an antipolar Pbca Hf0.5Zr0.5O2 (001) slab in vacuum (6 cation layers) (indexed on a 10.0 × 5.2 × 5.1 Å cell, Hf and Zr in alternate planes, bare, doped with 1 Ge for Hf per 53 Å² cell, dopants in the middle layers) was studied in one-shot HSE06 on r²SCAN+rVV10 orbitals and geometries (remark: not checked against measurements), where its Ge dissolution energy from rutile-phase GeO2, with monoclinic HfO2 as by-product equals 1.078 eV per Ge.